Calculated properties

| crystal | symmetry | method | remark | mixing enthalpy with respect to Immm Ta₃Mo₂C₅ and Immm Ta₃W₂C₅ [meV atom⁻¹] |
|---|---|---|---|---|
| Ta₃MoWC₅ | Imm2 | DFT (PBE) | doubtful: the cell and its end members may not have kept one structure | -1.235 |